α-cristobalite SiO2(101) with 4.9 single silanols per nm², loss peak (mostly the O-H stretch of weakly hydrogen-bonded OH bonded to Si) in the infrared difference spectrum (after less before, reacting groups only, field normal to the surface, 20 cm-1 line width) of the step O-Ru(C5H5)* + H2O + H2O → O-Ru(OH)* + CpH + H2O (earlier: RuCp2 binds at O-H and loses Cp as CpH), 1.6 nm² cell by r2SCAN+rVV10 (remark: such values missed their lab check in r2SCAN+rVV10; the product may have lower forms) -> harm. freq. 3683 cm⁻¹